First-principles data

Formula & Space group & System & Theory & Remark & Result \\
\hline
(O$_2$)_i in amorphous In–Ga–Zn–O (In:Ga:Zn = 1:1:2) & - & at a site beside a void where it rests at charge 0 as a triplet O2 molecule, with O bonded to no metal, and O bonded to no metal, Fermi level at the conduction band minimum, against O2 gas & DD-PBE0 & a learned potential made the glass; not checked against measurements, and a related check on crystals missed; without dispersion; one site in one model; includes a lasting rearrangement of the glass & formation energy (charge -1) -0.43 eV; formation energy (charge -2) -1.96 eV \\
W⁻ + N$_2$ channel in DEA to W(N$_2$) in the gas phase & - & - & r2SCAN-D4//ωB97X-D3(BJ) & not checked against measurements; includes a large, rough spin-orbit shift; a ground state's spin is unsure & thermochemical threshold energy at 0 K -0.15 eV \\
five-coordinate site of α-AlF$_3$(01$\bar{1}$2) & - & reaction Al* + 3 F* + SiCl4(g) → Al vacancy + AlF2Cl(g) + SiFCl3(g) at a top Al atom (originally bonded to 5 F), 1.92 nm² cell & rev-vdW-DF2//r2SCAN+rVV10 & r2SCAN+rVV10 missed its lab check on which materials etch & overall reaction energy per atom removed 4.51 eV \\
low-density a-InGaZnO$_4$ model with ρ = 4.75 g·cm⁻³ & - & Zn atom (neighbours O at 1.88, 1.98, 2.00 and 2.08 Å; nearest metal Ga at 2.87 Å), defect-free, quenched sample 7 & r2SCAN ΔSCF & not checked against measurements; a learned potential made the glass & core-level Zn 2p binding-energy shift (relative to its element's mean in the defect-free film) -0.28 eV \\
substitutional W on the Si sublattice at the (211) twin boundary in C11b WSi$_2$ & - & substituting on the most open Si site, one antisite atom per 0.85 nm² & r²SCAN & not checked against measurements & segregation energy from a substitutional site in bulk WSi2 (negative if bound) -3.40 eV \\
amorphous indium zinc oxide with an atomic In:Zn ratio of 1:5 & - & O atom (bonded to 2 In and 2 Zn; 3.08 Å from the defect) at interstitial H (charge -1; as H on metal; nearest metals Zn at 1.7 Å, Zn at 1.7 Å, In at 2.7 Å, In at 3.0 Å and Zn at 3.0 Å) & r²SCAN & not checked against measurements; a learned potential made the glass; usually not the lowest form at this charge; without the cell's charged background, about 0.2 eV higher per unit of positive charge; with the core hole its sign may differ & initial-state O 1s binding-energy shift (relative to its element's mean in the defect-free film) -0.09 eV; initial-state O 1s binding-energy shift (relative to the same atom without the defect) 0.01 eV \\
a shorted capacitor of polar (Pca21) HfO2 (001) between Au(111) electrodes & - & 8 cation planes thick, fcc Au strained to fit the film, abrupt single-domain model, polarization counted from cubic fluorite, planes counted from the interface that the polarization points away from & r2SCAN+rVV10 & not checked against measurements; an electrode reconstructed & density of states at the Fermi level in cation plane 7 0.0031 per eV per cation; density of states at the Fermi level in cation plane 8 0.057 per eV per cation \\
amorphous In-Ga-Zn oxide (In:Ga:Zn = 3:2:1) & - & In atom (neighbours O at 2.07, 2.10, 2.11, 2.13 and 2.34 Å; nearest metal Zn at 2.94 Å; 2.56 Å from the defect) at interstitial H (charge +1; as a hydroxyl; nearest metals In at 2.6 Å, Ga at 2.6 Å, In at 2.8 Å, In at 3.1 Å and In at 3.1 Å) & r2SCAN ΔSCF & not checked against measurements; a learned potential made the glass; includes a lasting rearrangement of the glass; without the cell's charged background, about 0.2 eV higher per unit of positive charge & core-level In 3d binding-energy shift (relative to its element's mean in the defect-free film) 0.05 eV \\
gas-phase dissociative ionization e⁻ + nHexNH2 → CH3CH2CH2CH2CH2CHNH2⁺ + H + 2 e⁻ & - & parent molecule: hexylamine & CCSD(T)//ωB97X-D3(BJ) & - & thermochemical threshold energy at 0 K 9.39 eV \\
zinc blende Ge$_{0.5}$Si$_{0.5}$ & F$\bar{4}$3m & Au$_{i}$ defect, with the pure elements as reservoirs & r2SCAN with HSE06 band edges & a lower state may be missing; not checked against measurements & formation energy with Fermi level in mid gap 2.85 eV; most stable charge with Fermi level in mid gap 1 e \\
amorphous indium gallium oxide with an atomic In:Ga ratio of 1:2 & - & O atom (bonded to 3 Ga; 3.58 Å from the defect) at an O vacancy (charge 0; the missing O was bonded to 4 Ga; nearest metals Ga at 1.8 Å, Ga at 2.1 Å, Ga at 2.3 Å, Ga at 2.3 Å and Ga at 3.2 Å) & r²SCAN & not checked against measurements; a learned potential made the glass; with the core hole its sign may differ & initial-state O 1s binding-energy shift (relative to its element's mean in the defect-free film) 0.58 eV; initial-state O 1s binding-energy shift (relative to the same atom without the defect) 0.09 eV \\
H-terminated Si(100)-(2×1) (initially one H per dimer atom) with 3.4 H atoms per nm² replaced by Br & - & recoil ejection of Br from the surface, kick along the outward normal to the Br atom, which has 1 Br-Si bond to the surface and is outermost, 1.18 nm² cell at 0 K & r²SCAN & - & length of its Br-Si bond to the surface (before the kick) 2.24 Å; Bader charge of the kicked Br (before the kick) -0.67 e \\